Computed values

Within optB88-vdW//rev-vdW-DF2, the step in which adsorbed CH₃C(O)₂CHC(CH)O and adsorbed O react to give adsorbed CH₃C(O)₂CHC(C)O and adsorbed OH on Mo(110) (remark: not checked against measurements) is found to have a reaction energy with each species adsorbed separately of 0.82 eV.
Within optB88-vdW//rev-vdW-DF2, the decomposition of surface-bound CH₃C(O)NCH₂ to surface-bound CH₃C(O)NCH and hydrogen adatom on Ru(101̄5) (remark: not checked against measurements) is found to have a reaction energy with each species adsorbed separately of 0.04 eV.